DFT results

Within DFT (r2SCAN), V_N× (next to 3 Mo and 3 W) in MoN5Ta2W2 in P-6m2 (40-atom supercell, elemental reference states) is found to have a formation energy of 0.20 eV.

Within rVV10, a sheet of ZrS2Br2 in C2/m (1 layer) is found to have an electron affinity of 4.70 eV.